Simulation summary

DFT-PBEsol gives Mg4Sc4ZnCu (No. 65) (remark: doubtful: it relaxed to a cell whose proportions differ from the given one's by over 8%) a longitudinal speed of sound in a polycrystal of 5.293 km/s, a transverse speed of sound in a polycrystal of 2.916 km/s and an elastic Debye temperature of 353.0 K.

PET-OMAD-S (machine-learned potential) predicts that Mg6Tl2N (No. 225) has a longitudinal speed of sound in a polycrystal of 3.847 km/s, a transverse speed of sound in a polycrystal of 2.059 km/s and an elastic Debye temperature of 255.7 K.

MACE-MPA-0 (machine-learned potential) gives YScAl4 (F-43m) a longitudinal speed of sound in a polycrystal of 6.912 km/s, a transverse speed of sound in a polycrystal of 4.186 km/s and an elastic Debye temperature of 513.2 K.

DFT (LDA) predicts that InAlPSb (No. 26) has a longitudinal speed of sound in a polycrystal of 4.774 km/s, a transverse speed of sound in a polycrystal of 2.614 km/s and an elastic Debye temperature of 291.9 K.

MACE-MPA-0 (machine-learned potential) predicts that Ca4Ga6O13 (I-43m) has a longitudinal speed of sound in a polycrystal of 5.762 km/s, a transverse speed of sound in a polycrystal of 2.712 km/s and an elastic Debye temperature of 357.7 K.

DFT-r2SCAN gives Ga2Al3N5 (Imm2) a longitudinal speed of sound in a polycrystal of 9.121 km/s, a transverse speed of sound in a polycrystal of 5.266 km/s and an elastic Debye temperature of 787.1 K.

PET-OMAD-S (machine-learned potential) predicts that Mo3In (No. 223) has a longitudinal speed of sound in a polycrystal of 5.915 km/s, a transverse speed of sound in a polycrystal of 3.158 km/s and an elastic Debye temperature of 415.6 K.

DFT-PBEsol predicts that Mg4CoNiO6 (No. 12) has a longitudinal speed of sound in a polycrystal of 8.159 km/s, a transverse speed of sound in a polycrystal of 4.665 km/s and an elastic Debye temperature of 735.7 K.

DFT-r2SCAN gives ScAl4Sb3P2 (No. 1) a longitudinal speed of sound in a polycrystal of 5.130 km/s, a transverse speed of sound in a polycrystal of 2.616 km/s and an elastic Debye temperature of 292.7 K.

PET-OMAD-S (machine-learned potential) predicts that ScLiZnAl (F-43m) has a longitudinal speed of sound in a polycrystal of 5.744 km/s, a transverse speed of sound in a polycrystal of 3.360 km/s and an elastic Debye temperature of 442.4 K.

PET-OMAD-S (machine-learned potential) gives Sr6TiO8 (No. 225) a longitudinal speed of sound in a polycrystal of 6.205 km/s, a transverse speed of sound in a polycrystal of 3.695 km/s and an elastic Debye temperature of 479.0 K.

DFT-PBEsol gives Sc6As2PSe3 (No. 12) a longitudinal speed of sound in a polycrystal of 5.976 km/s, a transverse speed of sound in a polycrystal of 3.496 km/s and an elastic Debye temperature of 429.8 K.

PET-MAD-S 1.6 (machine-learned potential) predicts that Ti6SiAs (No. 200) has a longitudinal speed of sound in a polycrystal of 5.958 km/s, a transverse speed of sound in a polycrystal of 3.221 km/s and an elastic Debye temperature of 429.7 K.

DFT-HSE06 predicts that Ba8Ge2AsP (I4/mmm) has a longitudinal speed of sound in a polycrystal of 3.082 km/s, a transverse speed of sound in a polycrystal of 1.675 km/s and an elastic Debye temperature of 161.2 K.

PET-MAD-S 1.6 (machine-learned potential) gives ScTaAl4 (F-43m) a longitudinal speed of sound in a polycrystal of 6.794 km/s, a transverse speed of sound in a polycrystal of 4.171 km/s and an elastic Debye temperature of 539.4 K.

PET-OMat-S (machine-learned potential) predicts that TaAlCu4 (No. 216) has a longitudinal speed of sound in a polycrystal of 4.697 km/s, a transverse speed of sound in a polycrystal of 2.025 km/s and an elastic Debye temperature of 286.7 K.

DFT-PBEsol predicts that GaNbO4 (I-4) (remark: doubtful) has a longitudinal speed of sound in a polycrystal of 5.305 km/s and an elastic Debye temperature of 293.6 K.

PET-OMAD-S (machine-learned potential) predicts that NbV2Mo (No. 216) has a longitudinal speed of sound in a polycrystal of 5.168 km/s, a transverse speed of sound in a polycrystal of 1.916 km/s and an elastic Debye temperature of 264.5 K.

SevenNet-0 (machine-learned potential) gives SrCaCdGa (No. 216) a longitudinal speed of sound in a polycrystal of 3.161 km/s, a transverse speed of sound in a polycrystal of 1.535 km/s and an elastic Debye temperature of 166.8 K.

DFT-PBEsol predicts that Mg2ZnCd2S2Te3 (Cm) has a longitudinal speed of sound in a polycrystal of 3.796 km/s, a transverse speed of sound in a polycrystal of 1.856 km/s and an elastic Debye temperature of 204.2 K.

PET-OMat-S (machine-learned potential) predicts that GaAl2InAs2PSb (No. 6) has a longitudinal speed of sound in a polycrystal of 4.818 km/s, a transverse speed of sound in a polycrystal of 2.763 km/s and an elastic Debye temperature of 308.6 K.

DFT-PBEsol gives Mg2CdZnTe4 (No. 25) a longitudinal speed of sound in a polycrystal of 3.531 km/s, a transverse speed of sound in a polycrystal of 1.734 km/s and an elastic Debye temperature of 182.4 K.

DFT-PBEsol predicts that In4Al2AsPSb4 (C2) has a longitudinal speed of sound in a polycrystal of 4.047 km/s, a transverse speed of sound in a polycrystal of 2.190 km/s and an elastic Debye temperature of 234.6 K.

DFT (LDA) predicts that Sn3GeSe4 (Cm) has a longitudinal speed of sound in a polycrystal of 2.392 km/s, a transverse speed of sound in a polycrystal of 1.188 km/s and an elastic Debye temperature of 128.6 K.

DFT-PBEsol predicts that Mg2CdZnSe3S (No. 8) has a longitudinal speed of sound in a polycrystal of 4.323 km/s, a transverse speed of sound in a polycrystal of 2.049 km/s and an elastic Debye temperature of 235.4 K.

PET-OMAD-S (machine-learned potential) gives ZrRu2Ge (No. 225) a longitudinal speed of sound in a polycrystal of 5.879 km/s, a transverse speed of sound in a polycrystal of 3.180 km/s and an elastic Debye temperature of 428.8 K.

DFT-PBEsol predicts that Ca2SnTe2Se (No. 12) (remark: doubtful: it relaxed to a cell whose proportions differ from the given one's by over 8%) has a longitudinal speed of sound in a polycrystal of 3.999 km/s, a transverse speed of sound in a polycrystal of 2.294 km/s and an elastic Debye temperature of 245.1 K.

PET-MAD-S 1.6 (machine-learned potential) gives Cs2SrCaBr6 (No. 225) a longitudinal speed of sound in a polycrystal of 3.078 km/s, a transverse speed of sound in a polycrystal of 1.718 km/s and an elastic Debye temperature of 167.0 K.

DFT-PBEsol predicts that IrGe2 (No. 58) has a longitudinal speed of sound in a polycrystal of 4.741 km/s, a transverse speed of sound in a polycrystal of 2.531 km/s and an elastic Debye temperature of 327.9 K.

DFT-PBEsol predicts that Nb2NiRh3Al6 (I4mm) has a longitudinal speed of sound in a polycrystal of 6.480 km/s, a transverse speed of sound in a polycrystal of 3.509 km/s and an elastic Debye temperature of 483.6 K.

EAM (force field) predicts that TiCo4Au (No. 216) has a longitudinal speed of sound in a polycrystal of 4.998 km/s, a transverse speed of sound in a polycrystal of 2.474 km/s and an elastic Debye temperature of 350.0 K.

MACE-MPA-0 (machine-learned potential) gives LiBa2TiO6 (No. 225) a longitudinal speed of sound in a polycrystal of 4.466 km/s, a transverse speed of sound in a polycrystal of 2.052 km/s and an elastic Debye temperature of 286.9 K.